DFT results

According to revPBE, monoclinic CdO7Si2Ti [C2, no. 5] (remark: doubtful) has a hole mass (harmonic mean over directions) of 2.420 m_e.